Simulation summary

- In$_2$GeSiO$_7$ [Cm], -2% uniaxial strain along [010]: PBEsol calculated energy gap 2.46 eV